Calculated properties

LDA gives the Si$_\text{As}$ defect (site 1 of 5) in triclinic As$_{5}$ITe$_{7}$ (space group P1) (1 in 10) (remark: doubtful: it includes the strain energy of another functional's geometry) an energy of substitution of 0.32 eV.

HSE06 predicts that the (11-20) surface of CoPt2O6 (space group P-31m) (10.2 Å film) (remark: doubtful) has a theoretical E$_{g}$ of 0.61 eV.